ordered Ga0.25Al0.75Sb0.25As0.75 [Pmm2] by r²SCAN => average distance d_avg from Sb to the 4 nearest atoms 2.618 angstrom
MgZn5S3Se3 [P3m1] by r²SCAN => length of lattice vector a 3.937 angstrom, lattice parameter c 19.38 angstrom, crystallographic density Dx 4.367 g/cc, mean nearest-neighbour (NN) spacing 2.375 angstrom, minimum first-shell coordination distance d_min of Mg 2.419 angstrom, d_max from Mg to its first coordination shell 2.584 angstrom
InSnO3 [P-31m] by HSE06+D3(BJ) => formation energy per atom -1.45 eV per atom
BaCuGe2 [R-3m] by GGA-PBEsol => atomic volume 22.2 Å³ per atom